First-principles data

| compound | system | functional | remark | result |
|---|---|---|---|---|
| H2 adsorbed on Mo(110) with an H precoverage of 8.0 nm⁻² | surface cell area 1.12 nm² | RPBE//rev-vdW-DF2 | the same calculation in rev-vdW-DF2 missed its lab check on clean surfaces; it may split as it lands | adsorbate binding energy (negative = attractive) -0.09 eV; ΔE_ads relative to the clean surface (positive = weaker adsorption) 0.12 eV |
| atomic Br on the mono-H Si(100) 2×1 dimer surface | surface concentration 0.85E14 cm-2 | ωB97M-V//r²SCAN+rVV10 | not checked against measurements; a bond of the surface opens | electronic adsorption energy ΔE_ads, exothermic negative -1.24 eV; adsorption energy E_ads, with ½ E(Br2) as the adsorbate reference -0.23 eV |
| EtSH adsorbed on amorphous HfO2 with 6.7 F per nm² | adsorbed without dissociation, 0.84/nm² | RPBE-D3//r²SCAN+rVV10 | not checked against measurements; one small patch, and a learned potential made the glass; the surface is metastable, as it has a lower form | electronic adsorption energy ΔE_ads, exothermic negative -1.00 eV |
| atomic O adsorbed on bare TiN(100) | coverage 0.86 per nm² | r²SCAN+rVV10 | this method missed its lab check; a bond of the surface opens | electronic adsorption energy ΔE_ads, exothermic negative -6.15 eV; adsorption energy E_ads, with ½ E(O2) as the adsorbate reference -3.31 eV |
| BuSH adsorbed on β-Si3N4(0001) with 6.0 NH2 and 6.0 NH per nm² | coverage 0.67 per nm², intact | rev-vdW-DF2//r²SCAN+rVV10 | not checked against measurements | electronic adsorption energy ΔE_ads, exothermic negative -0.46 eV |
| cyclo[C(CHCH3)CHCHCHCH] adsorbed on Ir(111) precovered with 5.8 O per nm² | surface cell area 1.03 nm² | rev-vdW-DF2 | this method missed its lab check on clean surfaces | adsorbate binding energy (negative = attractive) -3.17 eV; ΔE_ads relative to the clean surface (positive = weaker adsorption) 0.51 eV |
| Pt(MeCp)Me3 adsorbed on bare C54-TiSi2(001) | adsorbed without dissociation, 0.64/nm² | r²SCAN+rVV10 | not checked against measurements; partly dissociated, with a bond stretched by over 18%; the thin slab distorts; the surface is metastable, as it has a lower form; at best metastable, as a reacted form is lower in r2SCAN+rVV10 | electronic adsorption energy ΔE_ads, exothermic negative -3.00 eV |
| H2_ad on the rhodium (111) facet already bearing Cp ligands at a surface density of 2.5 nm⁻² | surface cell area 1.57 nm² | r²SCAN+rVV10//rev-vdW-DF2 | the same calculation in rev-vdW-DF2 missed its lab check on clean surfaces; an adsorbed state may be short-lived; the slab's lower magnetic state isn't used | adsorbate binding energy (negative = attractive) -0.41 eV |
| hexafluoroacetylacetone (enol) adsorbed on amorphous SiO2 with 4.1 Si-CH3 per nm² | adsorbed without dissociation, 0.69/nm² | RPBE-D3//r²SCAN+rVV10 | not checked against measurements; one small patch, and a learned potential made the glass; at best metastable, as a reacted form is lower in r2SCAN+rVV10 | electronic adsorption energy ΔE_ads, exothermic negative -0.33 eV |
| SiClF3 adsorbed at the Ni-terminated (100) face of δ-Ni2Si, with axes b < a < c | - | rev-vdW-DF2 | this method missed its lab check | adsorbate binding energy (negative = attractive) -0.49 eV; E_f (vs. HF(g), SiH4(g), HCl(g), H2(g)) -5.13 eV |
| HfCp2Cl2 adsorbed on bare Cu2O(111) | adsorbed without dissociation, 0.81/nm² | ωB97M-V//r²SCAN+rVV10 | not checked against measurements; partly dissociated, with a bond stretched by over 18% | electronic adsorption energy ΔE_ads, exothermic negative -3.25 eV |
| SiH3(NMe2) adsorbed on Ge(100)-(2×1), with one H on each dimer atom | adsorbed without dissociation, 0.78/nm² | RPBE-D3//r²SCAN+rVV10 | not checked against measurements | electronic adsorption energy ΔE_ads, exothermic negative -0.33 eV |
| AlEt3 adsorbed on hydroxylated wurtzite ZnO(10-10), with 3.0 terminal OH, 3.0 bridging OH and 3.0 H2O per nm² | adsorbed without dissociation, 0.75/nm² | HSE06-D3//r²SCAN+rVV10 | not checked against measurements; counts from the monomer, though the vapour can be largely dimers; a bond of the surface opens | electronic adsorption energy ΔE_ads, exothermic negative -1.82 eV |
| SiH4 adsorbed on Ru(0001) with an Si precoverage of 11.8 nm⁻² | surface cell area 1.02 nm² | RPBE//rev-vdW-DF2 | the same calculation in rev-vdW-DF2 missed its lab check on clean surfaces; an adsorbed state may be short-lived; the layer has a lower arrangement that the search missed | adsorbate binding energy (negative = attractive) 0.13 eV |
| hydroxylated anatase TiO2(001) (4.7 terminal OH per nm²) with adsorbed SiBr4 | adsorbed without dissociation, 0.78/nm² | ωB97M-V//r²SCAN+rVV10 | not checked against measurements; the real surface's reconstruction is left out | electronic adsorption energy ΔE_ads, exothermic negative -0.67 eV |
| InCl3/H/Si0.5Ge0.5(100)-(2×1) with 1 ML H, i.e. one H per surface dimer atom | adsorbed without dissociation, 0.82/nm² | r²SCAN+rVV10 | not checked against measurements; one random arrangement of the alloy; counts from the monomer, though the vapour can be largely dimers; at best metastable, as a reacted form is lower in r2SCAN+rVV10 | electronic adsorption energy ΔE_ads, exothermic negative -0.83 eV |
| acetylacetone (enol) adsorbed on bare NiSi(010), in the setting Pnma, whose b is the shortest axis | coverage 0.89 per nm², intact | vdW-DF2 | not checked against measurements; the thin slab distorts; the surface is metastable, as it has a lower form | electronic adsorption energy ΔE_ads, exothermic negative -0.85 eV |
| WOCl4/a-Al2O3 with 7.2 surface OH groups per nm² | adsorbed without dissociation, 0.90/nm² | RPBE-D3//r²SCAN+rVV10 | not checked against measurements; one small patch, and a learned potential made the glass; the surface is metastable, as it has a lower form; a bond of the surface opens | electronic adsorption energy ΔE_ads, exothermic negative -1.46 eV |
| CoCp(CO)2 adsorbed on bare NiAl(110) | adsorbed without dissociation, 1.08/nm² | r²SCAN+rVV10 | this method missed its lab check | electronic adsorption energy ΔE_ads, exothermic negative -1.84 eV |
| NH3 adsorbed on bare bixbyite-structured In2O3(111) | adsorbed without dissociation, 0.56/nm² | ωB97M-V//r²SCAN+rVV10 | - | electronic adsorption energy ΔE_ads, exothermic negative -1.07 eV |
| N2 adsorbed on Ru/Si-terminated CsCl-type RuSi(110) | - | r²SCAN+rVV10//rev-vdW-DF2 | the same calculation in rev-vdW-DF2 missed its lab check | adsorbate binding energy (negative = attractive) -0.59 eV; E_f (vs. NH3(g), H2(g)) 1.40 eV |
| atomic F adsorbed on GaN(0001), with H on three in four of the top Ga atoms | surface concentration 0.95E14 cm-2 | HSE06-D3//r²SCAN+rVV10 | not checked against measurements; the program warned about an electronic state; a self-trapped state could be lower; the gap nearly closes, so it's sensitive to the cell and method; the slab has an unscreened polarization field; at best metastable, as a reacted form is lower in r2SCAN+rVV10 | electronic adsorption energy ΔE_ads, exothermic negative -2.21 eV; adsorption energy E_ads, with ½ E(F2) as the adsorbate reference -1.43 eV |
| Al(N(CH3)2)2F adsorbed on a (110)-oriented, aluminum-terminated Al3Ta substrate | - | optB88-vdW//rev-vdW-DF2 | the same calculation in rev-vdW-DF2 missed its lab check | adsorbate binding energy (negative = attractive) -3.11 eV; formation energy relative to Al(s), CH4(g), NH3(g), HF(g) and H2(g) -1.49 eV |
| H adatom on clean AlN(10-10) | surface concentration 1.08E14 cm-2 | RPBE-D3//r²SCAN+rVV10 | not checked against measurements | electronic adsorption energy ΔE_ads, exothermic negative -2.48 eV; adsorption energy E_ads, with ½ E(H2) as the adsorbate reference -0.20 eV |